DFT results

When Ba2ZnS2F2 in P-4m2 is calculated with r2SCAN meta-GGA, the EFG Vzz (Ba) is 2.97 ×10²¹ V/m², the barium electric field gradient (EFG) asymmetry parameter is 0.45, the magnitude of CQ(Ba) is 17.0 MHz, the maximum barium nuclear quadrupole resonance (NQR) frequency is 8.76 MHz, the EFG Vzz (Zn) is 2.62 ×10²¹ V/m² and the zinc electric field gradient (EFG) asymmetry parameter is 0.00.
When Rb₃FeSe₄ in #5 is calculated with r2SCAN+rVV10, the average net Bader charge per Rb atom is 0.80 e, the average net Bader charge per Fe atom is 0.99 e and the average net Bader charge per Se atom is -0.85 e.
We ran r2SCAN+U on Rb₂KCo₂F₇ in #44 and found that its electron DOS effective mass is 47 mₑ, its effective density of states for electrons at T = 300 K is 8.1e+21 per cm³, its splitting between the lowest CB and the next like-spin CB is 0.00 eV, its effective hole mass is 27 mₑ, its density of states effective mass of holes is 22 mₑ and its VB effective density of states at 300 K is 2.5e+21 per cm³.
We ran r2SCAN meta-GGA on pyrite-type SiP₂ and found that its free-carrier plasma energy without interband screening is 2.80 eV, its lowest plasmon energy is 0.64 eV, its extent of the optically clear region above the plasmon energy is 0.96 eV, its total solar absorptance of an opaque surface is 56 %, its visible transmittance T_vis at a film thickness of 10 nm is 21 % and its interband ε2 averaged over 800–2500 nm is 0.33.